Computed values

When Ni substituting for Pd (Ni_Pd) in PdTe4Ti (P-3m1) (site fraction 1/4) is calculated with HSE06 hybrid DFT, the average DOS within approximately ±0.4 eV of the Fermi level is 0.440 states/eV per atom. When a neutral missing Zr atom (V_Zr) in Ga2ZnZr (P4/mmm) (supercell of 32 atoms) is calculated with r²SCAN+SOC, the average DOS within approximately ±0.4 eV of the Fermi level is 0.291 states/eV per atom. When a neutral missing Zr atom (V_Zr) in C6Ti5Zr (P4/mmm) (supercell of 48 atoms) is calculated with SOGGA, the average DOS within approximately ±0.4 eV of the Fermi level is 0.220 states/eV per atom. When AlO4W (Cmmm) is calculated with HISS+SOC, the average DOS within approximately ±0.4 eV of the Fermi level is 0.050 states/eV per atom. We ran r2SCAN meta-GGA on a neutral Y antisite on the Po site (Y_Po) in PoY (Fm-3m) (supercell of 32 atoms) and found that its average DOS within approximately ±0.4 eV of the Fermi level is 0.709 states/eV per atom. We ran rMS-RPBEl on Pd5SnY (P4/mmm) and found that its average DOS within approximately ±0.4 eV of the Fermi level is 0.237 states/eV per atom. When Ag3BaSb2 (P-1) is calculated with BEEF-vdW, the average DOS within approximately ±0.4 eV of the Fermi level is 0.241 states/eV per atom. When a neutral Al antisite on the Cu site (Al_Cu) in AlCuV2 (P4/mmm) (supercell of 32 atoms) is calculated with r²SCAN+D3(BJ)-ATM, the average DOS within approximately ±0.4 eV of the Fermi level is 0.699 states/eV per atom. We ran DFT-LDA on Sb substituting for Zn (Sb_Zn) in NTi2Zn MAX phase (site fraction 1/8) and found that its average DOS within approximately ±0.4 eV of the Fermi level is 0.495 states/eV per atom. When Si substituting for Se (Si_Se) (site 3 of 4) in 6R-tantalum diselenide (site fraction 1/16) is calculated with rev-vdW-DF2, the average DOS within approximately ±0.4 eV of the Fermi level is 0.483 states/eV per atom. When Cu9YZr2 (R-3m) is calculated with HSE12s, the average DOS within approximately ±0.4 eV of the Fermi level is 0.538 states/eV per atom. We ran r2SCAN meta-GGA on Hf3C2N (C2/m) and found that its average DOS within approximately ±0.4 eV of the Fermi level is 0.153 states/eV per atom.